Formula, Symmetry, System, Theory, Remark, ¹⁷O HFC principal value Aii (lowest in magnitude) [MHz], ¹⁷O principal hyperfine coupling constant (middle by magnitude) [MHz], ¹⁷O HFC principal value Aii (greatest in magnitude) [MHz], Core contribution to the ¹⁷O Fermi contact term [MHz]
monoclinic ZrO2, -, "Pb replacing Zr, charge -1, spin 1/2, about C1 symmetry, nucleus: O with 3 Zr at 2.10 to 2.22 Å and 1 Pb at 2.43 Å, 2.43 Å from the atom with the most spin", hybrid DFT (HSE06), this charge is never the stable one, -30.2, -30.3, -53.5, 5.91
monoclinic HfO2, "P2_1/c, #14", "Ba replacing Hf next to an O vacancy, charge +1, spin 1/2, on the O site with 3 Hf at a mean 2.08 Å, about C1 symmetry, nucleus: O with 3 Hf at 2.05 to 2.18 Å and 1 O at 2.31 Å, 2.31 Å from the atom with the most spin", hybrid DFT (HSE06), this charge is never the stable one, -1.44, -2.26, -117, 32.7
ordered Hf0.5Zr0.5O2, "Pc, #7", "N replacing O next to Ti replacing Hf, polar orthorhombic phase, Hf and Zr in alternate (001) planes, charge 0, spin 1/2, on the O site with 2 Hf and 1 Zr at a mean 2.11 Å, about C1 symmetry, nucleus: O with 1 Hf at 2.05 Å, 1 Ti at 2.07 Å and 1 Zr at 2.16 Å, 2.62 Å from the atom with the most spin", hybrid DFT (HSE06), this charge is never the stable one, -2.72, -3.05, -22.2, 5.23
theta-Al2O3, -, "Si replacing Al next to an O vacancy, charge 0, spin 1/2, on the Al site with 4 O at a mean 1.77 Å and the O site with 3 Al at a mean 1.79 Å, about C1 symmetry, nucleus: O with 1 Si at 1.70 Å and 2 Al at 1.88 to 1.94 Å, 4.27 Å from the atom with the most spin", hybrid DFT (HSE06), -, -40.1, -41.5, -55.2, 2.48
beta-Ga2O3, -, "C replacing O next to Ti replacing Ga, charge 0, spin 1/2, on the Ga site with 6 O at a mean 2.00 Å and the O site with 3 Ga at a mean 1.87 Å, about Cs symmetry, nucleus: O with 3 Ga at 1.87 to 2.08 Å and 1 Ti at 2.14 Å, 2.86 Å from the atom with the most spin, mean of 2 alike", hybrid DFT (HSE06), this charge is never the stable one, -2.02, -2.19, -7.62, 1.07
α-quartz SiO2, "P3_221, #154", "Mg replacing Si next to interstitial Li, charge +1, spin 1, about C2 symmetry, nucleus: O with 2 Si at 1.59 to 1.64 Å, 2.52 Å from the atom with the most spin, mean of 2 alike", hybrid DFT (HSE06), the ground state is unsure, 4.01, 4.11, -10.9, 4.01
MgO, Fm-3m, "Li on Mg's site, charge +1, spin 1, about Cs symmetry, nucleus: O with 5 Mg at 2.07 to 2.11 Å and 1 Li at 2.09 Å, 2.97 Å from the atom with the most spin", hybrid DFT (HSE06), "HSE06, which gave the structure, may spread the hole too far", 1.00, 3.82, -17.4, 6.66
ZnO, -, "Cu replacing Zn next to S replacing O, charge +2, spin 1/2, about C1 symmetry, nucleus: O with 4 Zn at 1.94 to 1.99 Å, 5.43 Å from the atom with the most spin", hybrid DFT (HSE06), -, -3.81, -3.83, -9.32, 1.45
zircon-type HfSiO4, -, "Al replacing Si next to P replacing Si, charge +1, spin 1/2, about Cs symmetry, nucleus: O with 1 Si at 1.63 Å and 2 Hf at 2.12 to 2.27 Å, 2.81 Å from the atom with the most spin, mean of 2 alike", hybrid DFT (HSE06), -, 0.48, 0.59, -8.96, 2.38